SiCl3I/C54-TiSi2(131) (Si/Ti-terminated, axis convention a < b < c) was studied in detailed balance with unit sticking on optB88-vdW//rev-vdW-DF2 (remark: the same calculation in rev-vdW-DF2 missed its lab check on binding energies; an adsorbate has partly split; some starts fell apart, so it may be short-lived), where its log10 k_des(200 °C) in s⁻¹ equals -8.5, its log10 k_des(300 °C) in s⁻¹ equals -4.3 and its log10 k_des(400 °C) in s⁻¹ equals -1.3.

An O atom (bonded to 2 Ga and 1 Zn; 3.20 Å from the defect) at an O vacancy holding one H (charge +1; as H on metal; the missing O was bonded to 1 In, 1 Ga and 2 Zn; nearest metals Ga at 1.9 Å, Zn at 2.0 Å, In at 2.3 Å, Zn at 2.6 Å and Ga at 3.5 Å) in low-density non-crystalline InGaZnO4 (mass density 5.53 g/cm³) was studied in HSE06 on r²SCAN geometries (remark: such values missed their lab check; a learned potential made the glass), where its NQCC C_Q for ¹⁷O equals 5.14 MHz.